Calculated properties

When the band of the O-H stretch of weakly hydrogen-bonded OH bonded to Si (one mode per cell) at the reacting site after the step O-H* + (O)2Hf(C5H5)(NMe2)* → (O)3Hf(C5H5)* + HNMe2 (earlier: HfCp(NMe2)3 binds at O-H and loses NMe2 as HNMe2, then the grafted group loses NMe2 as HNMe2 to another O-H) on amorphous SiO2 surface model (OH coverage = 4.1 nm⁻²) (supercell cross-section 1.5 nm²) is calculated with rev-vdW-DF2 (remark: one small patch, and a learned potential made the glass; the product may have lower forms), the d_avg of the bonds involved in the stretching mode is 0.973 Å.